Calculated properties

| crystal | symmetry | functional | result |
|---|---|---|---|
| copper(I) telluride (Cu2Te) | Cmcm, No. 63 | r²SCAN+D3(BJ) | N(E) within ~0.2 eV of EF 0.403 states/eV per atom; GH 12.96 GPa; E_Hill 34.15 GPa; ΔE relative to C2/m 81.50 meV atom⁻¹; νH 0.318 |
| AuInSb | I4mm, No. 107 | PBEsol | heat of formation 0.03 eV/atom |
| Na2TlNbO4 | I-42m, No. 121 | HSE06 | theoretical electronic band gap 4.57 eV |
| Ti2Rh4NiPd | Cmmm, No. 65 | PBEsol | N(E) within ~0.2 eV of EF 0.885 states/eV per atom |